Calculated properties

| Formula | Case | Method | Remark | Hole-capture cross section of the +3 charge state at room temperature, direct multiphonon process [cm²] |
|---|---|---|---|---|
| m-hafnium oxide | substitutional S on the O site (S_O), O site, CN = 3 (Hf), d_avg = 2.08 Å, M = 0 μB (q = +4), 1 μB (q = +3), metastable at q = +3 | HISS + one-dimensional multiphonon theory with HSE06 coupling | it has rearranged away from the named sites; the same atoms are lower as another defect; a lower electronic state was found; one charge is never the lowest (negative U); the host also self-traps holes; the repulsion is overstated; depends on where the coupling is taken; such values missed their lab check badly, and real capture can be far faster | 8.3e-23 |